{"compound": "adsorbate-free Ru(0001) against non-crystalline Si3N4 with 4.3 NH2 and 4.3 NH per square nanometre", "system": "initial uptake of tricarbonyl(2,3-dimethylbutadiene)ruthenium after the inhibitor acetic acid (100 Pa; a layer with a one-molecule gap in each cell wherever it stays), gas-phase precursor at a pressure of 10 Pa", "method": "transition-state theory on r²SCAN+rVV10 (no better than guessing on published processes)", "remark": "this method missed its lab check on sticking probabilities; first steps on ideal surfaces, not a film's selectivity; one patch of a glass that a learned potential made; the limits are for a further step that takes 1 s or no time; the slab has a lower form; this approach missed its lab check on selectivity; uptake on Ru(0001) is rough; uptake on Si3N4 is rough", "lower limit of log_10[R_uptake(Ru(0001))/R_uptake(Si3N4)] at 150 °C": -6.4, "lower limit of log_10[R_uptake(Ru(0001))/R_uptake(Si3N4)] at 250 °C": -5.2, "upper limit of the log10 uptake-rate ratio Ru(0001)/Si3N4 at 150 °C": -5.0, "upper limit of the log10 uptake-rate ratio Ru(0001)/Si3N4 at 250 °C": -4.2}